First-principles data

amorphous 46.2ZnO-30.8SiO2-20.5WO3-2.6Ga2O3 (mol%) by r²SCAN with HSE06's shift (remark: a learned potential made the glass) → calculated Tauc gap 4.49 eV, refractive index at 633 nm 1.776
amorphous B38Si32Al30 oxynitride with 25% N by r²SCAN with HSE06's shift (remark: a learned potential made the glass) → calculated Tauc gap 6.00 eV, refractive index at 633 nm 1.647
a-SiO0.58N0.947 by r²SCAN with HSE06's shift (remark: a learned potential made the glass) → calculated Tauc gap 5.15 eV, refractive index at 633 nm 1.862
a-Ge7Sb23Se20S50 by r²SCAN with HSE06's shift (remark: a learned potential made the glass; this method failed a lab check: Tauc gap, between like materials) → calculated Tauc gap 1.85 eV